cubic Rb2SiF6 (Fm-3m), +0.5% uniaxial strain along [001]
functional: r2SCAN
V/N: 16.5 Å^3/atom

W3ReO12 (#123)
functional: SevenNet-l3i5 (machine-learned potential)
V/N: 14.2 Å^3/atom